Computed values

Within HSE, KLuHgF6 [Imm2] is found to have a calculated bandgap of 5.04 eV.
Within HSE, CsBe4As3 [P4/mmm] is found to have a calculated bandgap of 1.08 eV.
Within r²SCAN, the titanium vanadium carbide TiV$_{3}$C$_{4}$ [#221] is found to have a calculated bandgap of 0.00 eV.
Within HSE, V2MoO8 [C2/m] is found to have a calculated bandgap of 0.83 eV.
the rubidium sodium nickel fluoride RbNaNi$_{2}$F$_{6}$ [#155] was studied in r²SCAN+rVV10, where its calculated bandgap equals 3.27 eV.
the osmium aluminum germanide Os$_{3}$Al$_{2}$Ge$_{3}$ [#118] was studied in HSE, where its calculated bandgap equals 1.55 eV.
Within HSE, RhTe6Cl3 [R-3c] is found to have a calculated bandgap of 1.69 eV.
cristobalite-type BPO4 [I-4] was studied in an optimally tuned hybrid, where its calculated bandgap equals 11.80 eV.